First-principles data

| Crystal | Symmetry | Functional | Remark | Bulk-to-shear modulus ratio | Longitudinal elastic wave velocity (v_l) [km/s] | Shear wave velocity [km/s] | Mean sound speed [km/s] | Θ_D [K] | Minimal lattice thermal conductivity (k_min) [W/mK] |
|---|---|---|---|---|---|---|---|---|---|
| BaSr7MnTi7O24 | R3m, #160 | r2SCAN+U | - | 1.54 | 7.82 | 4.61 | 5.11 | 666 | 1.8 |
| La2YSc | Pmmm, #47 | DFT-r2SCAN | metallic, and in good metals electrons carry most of the heat | 1.69 | 3.41 | 1.96 | 2.18 | 202 | 0.40 |
| ScMgIr2 | P4/mmm, #123 | DFT-r2SCAN | metallic, and in good metals electrons carry most of the heat | 1.97 | 4.84 | 2.66 | 2.97 | 354 | 0.91 |
| Ca3Pt8Ag | R3m | DFT-r2SCAN | metallic, and in good metals electrons carry most of the heat | 2.28 | 4.25 | 2.24 | 2.50 | 283 | 0.70 |
| Mg3Au2Ga3 | Cmcm | DFT-r2SCAN | metallic, and in good metals electrons carry most of the heat | 3.80 | 3.70 | 1.63 | 1.84 | 207 | 0.55 |
| Ti3SbS8 | R-3m, #166 | r2SCAN+rVV10 | metallic, and in good metals electrons carry most of the heat | 1.77 | 4.42 | 2.51 | 2.79 | 300 | 0.69 |
| SrCaAu2Ga2 | P-3m1 | DFT-r2SCAN | metallic, and in good metals electrons carry most of the heat | 2.12 | 3.52 | 1.89 | 2.11 | 221 | 0.50 |
| SrPtSi2 | Cmcm | DFT-r2SCAN | metallic, and in good metals electrons carry most of the heat | 2.06 | 4.81 | 2.61 | 2.91 | 320 | 0.76 |
| Mg2RhPd | Fm-3m | DFT-r2SCAN | metallic, and in good metals electrons carry most of the heat | 1.90 | 5.32 | 2.96 | 3.29 | 397 | 1.0 |
| Mn2FeZnN | P4/mmm, #123 | DFT-r2SCAN | metallic, and in good metals electrons carry most of the heat | 1.81 | 6.04 | 3.41 | 3.79 | 495 | 1.4 |
| Mg2RhAg | P4/mmm, #123 | DFT-r2SCAN | metallic, and in good metals electrons carry most of the heat | 3.40 | 4.52 | 2.08 | 2.34 | 276 | 0.76 |
| C24H20N2O10Pb2 | P-1, #2 | r2SCAN+rVV10 | - | 2.49 | 3.21 | 1.64 | 1.84 | 255 | 0.78 |